First-principles data

We ran DFT (PBEsol) on Li3PSe3S [Cm, no. 8] (remark: without LO-TO splitting) and found that its highest zone-center phonon frequency is 508 cm-1.

When BaZnO2 [Cmcm] (+1% biaxial strain in the (010) plane) is calculated with r2SCAN meta-GGA (remark: without LO-TO splitting), the highest zone-center phonon frequency is 635 cm-1.

We ran r2SCAN meta-GGA on Sn3Ge2 [Imm2] (at 2 GPa) (remark: without LO-TO splitting) and found that its highest zone-center phonon frequency is 243 cm-1.

We ran r²SCAN+D3(BJ) on ordered PtS1.5Te0.5 [P3m1, no. 156] and found that its lattice constant a is 3.669 Å, its lattice constant c is 10.30 Å, its density is 8.489 g/cm³, its mean distance to the nearest neighbour is 2.458 Å, its shortest distance from Te to its first shell of neighbours is 2.600 Å and its longest distance from Te to its first shell of neighbours is 2.600 Å.

We ran DFT (PBEsol) on SrBa2F6 [Immm, no. 71] and found that its static dielectric constant is 8.2.

When CdSn4Se5 [I4/m] is calculated with vdW-DF, the formation energy is -0.51 eV/atom.

When Al3Co2 [P-3m1] is calculated with r2SCAN meta-GGA, the lowest optical phonon at the zone centre (negative if imaginary) is 207.2 cm⁻¹.

When W4Ta [R-3m, no. 166] is calculated with MACE-MPA-0 (machine-learned potential), the formation energy is -0.08 eV/atom.

When ZnSr2O2Cl2 [C2/m, no. 12] is calculated with AM05, the mean electron effective mass is 0.42 m_e.

We ran r2SCAN meta-GGA on Al2Mn [P6/mmm, no. 191] (remark: not the ground state) and found that its density is 4.003 g/cm³, its mean distance to the nearest neighbour is 2.592 Å, its lattice constant a is 4.373 Å, its lattice constant c is 2.727 Å and its mean distance from the Mn site to its 14 nearest neighbours is 2.849 Å.

When CuV2ZrN [P4/mmm, no. 123] (in the ZrTi2CuN lattice) is calculated with r2SCAN meta-GGA, the lowest optical phonon at the zone centre (negative if imaginary) is 85.66 cm⁻¹.

When CuAl2Se3Br [Cm] is calculated with DFT (PBEsol) (remark: doubtful), the mean electronic relative permittivity is 6.279 and the long-wavelength refractive index (mean over directions) is 2.506.

We ran DFT (PBEsol) on VO2 [Fm-3m] (on the lattice of CrO2) (remark: without LO-TO splitting) and found that its highest zone-center phonon frequency is 590 cm-1. As measured, unstrained VO2 (low-temperature phase, P21/c) has a highest zone-centre phonon of 710 cm⁻¹ (infrared-active, E perpendicular to a_m, infrared spectroscopy).

When Sr2InO3F [P4/nmm] (on the lattice of Ba2InO3F) is calculated with optB86b-vdW, the computed band gap is 1.70 eV.

We ran r2SCAN meta-GGA on D019 Ir3W and found that its formation energy is -0.36 eV/atom.

We ran HISS+SOC on ZnCd2Be2Te5 [R3m, no. 160] and found that its computed band gap is 2.15 eV.

When In4HgAs4Se [R3m, no. 160] is calculated with DFT (PBEsol), the lowest optical phonon at the zone centre (negative if imaginary) is 21.79 cm⁻¹.

When MgYPdAg [R3m] (on the lattice of MgLaPdAg) is calculated with DFT (PBEsol), the density of states within about 0.2 eV of the Fermi level is 0.605 states/eV per atom, the mean Fermi velocity is 5.384 10⁵ m/s, the Drude plasma energy (mean over directions) is 5.213 eV, the Drude plasma energy (in the basal plane) is 5.820 eV, the Drude plasma energy (along c) is 3.713 eV and the resistivity times mean free path, ρλ (mean over directions) is 12.48 10⁻¹⁶ Ω m².

We ran HSE06 hybrid DFT on ordered RbLiTe0.5Se0.5 [Imma, no. 74] (+2% uniaxial deformation along [001]) and found that its computed band gap is 2.99 eV.

When Cs2AsF5 [I4mm, no. 107] is calculated with HSE06 hybrid DFT, the computed band gap is 6.05 eV.

We ran OFR2 on Zn3CdSSe2Te [P1] (+1.6% uniaxial strain along [001], other dimensions held) and found that its computed band gap is 1.08 eV.

When VS2 [R-3m, no. 166] (+0.8% equibiaxial strain in (0001)) is calculated with DFT-LDA, the net magnetic moment is 0.00 μB/atom.

When Sc2CF2 [P-3m1, no. 164] is calculated with r²SCAN+SOC, the mean electron effective mass is 0.65 m_e.

We ran DFT-LDA on ZnPtF4 [I-4, no. 82] (remark: doubtful: it relaxed to a cell whose proportions differ from the given one's by over 8%) and found that its volume is 12.2 Å³/atom.